Simulation summary

Ga replacing Si near the interface of an amorphous SiO2 layer on amorphous InGaZnO4, z = 1.8 Å into a-SiO2 (z = 0 at interface 2), bonding neighbors: 4 O by DFT-r2SCAN (remark: one site in one model; shallow levels aren't counted) → stable charge across the gap of amorphous InGaZnO4 -1 e